DFT results

With PBEsol+DMFT, we obtain for Ni3MnSe2S2 in Cmm2 (in the CoNi3Se2S2 lattice) a largest persistent d-electron local moment in the paramagnet of 0.172 Bohr magnetons, a largest unscreened (instantaneous) d-shell local moment of 2.026 Bohr magnetons and a mass enhancement m*/m of 1.333.

With PBEsol+DMFT, we obtain for FeLa2Te in R-3m a largest persistent d-electron local moment in the paramagnet of 2.296 Bohr magnetons and a largest unscreened (instantaneous) d-shell local moment of 2.573 Bohr magnetons.